Within PET-OMat-S (machine-learned potential), a neutral vacant Te site (site 2 of 2) in trigonal Pb₃SSeTe (P3m1, No. 156) (36-atom supercell, referenced to the pure elements) is found to have a defect formation energy of 1.76 eV.

Nb-site Sb (site 3 of 4) in tetragonal CN₆Nb₄Ta₃ (I4mm, No. 107) (with 12.5% antimony) was studied in DFT-LDA, where its density of states within about 0.4 eV of the Fermi level equals 0.427 states/eV per atom.